| Formula | System | Theory | Remark | Potential step at an electron density of 3×10¹³ cm⁻² [mV] |
|---|---|---|---|---|
| 3-layer MoSe2 with AbA BcB CaC stacking | registry given bottom first, anions in caps, symmetric dual-gate FET doping, electronic T = 300 K, frozen ions, top-minus-bottom vacuum offset with both sides extrapolated to the slab center (halfway between the outermost atoms) | rev-vdW-DF2 with spin-orbit coupling | the same calculation in r2SCAN+rVV10 missed its lab check | -41.5 |